Q: What does r2SCAN meta-GGA give for an As dopant on a Se site in TlAg$_{2}$NaSe$_{2}$ [P$\bar{3}$m1, trigonal] (1 in 18) (remark: doubtful)?
A: The substitution energy is 1.4 eV.

Task: estimate the DFT (PBEsol) result for a Ni dopant on a Co site in PdCo$_{8}$S$_{8}$ [I4/mmm, tetragonal] (1 in 16).
Answer: substitution energy 0.2 eV

Task: estimate the DFT (PBEsol) result for a Hf dopant on a vanadium site (6-fold site) in Ni$_{6}$V$_{7}$ [R$\bar{3}$m, rhombohedral] (1 in 28).
Answer: substitution energy 0.7 eV

Task: estimate the r2SCAN meta-GGA result for a Ba dopant on a K site in ordered Cs$_{0.5}$K$_{0.5}$O [C2/c, monoclinic] (1 in 8).
Answer: substitution energy -0.3 eV